Calculated properties

Crystal & Symmetry & Case & Functional & Remark & Result \\
\hline
monoclinic hafnium(IV) oxide & P21/c & Sn_{Hf}–O_{i}, charge -2, atom: Hf with 8 O at 2.05 to 2.37 Å, 2.1 Å from the defect & PBEsol ΔSCF on r²SCAN geometries & such values missed their lab check, which had only other elements; the frozen core may make Hf's shifts 10 to 20% too large & Hf 4f core-level shift relative to the perfect crystal -0.62 eV \\
amorphous SiO2 with an amorphous HfO2 overlayer & - & Hf atom (bonded to 8 O at 2.07 to 2.54 Å; 1.5 Å into the amorphous HfO2 from the interface) in a stack & r²SCAN ΔSCF on HSE06 geometries & atoms' shifts narrowly missed their lab check; one small model of the interface; the frozen core made Hf's shifts 21% too large in test molecules & Hf 4f BE shift (reference: mean peak position inside the amorphous HfO2 film) 0.52 eV \\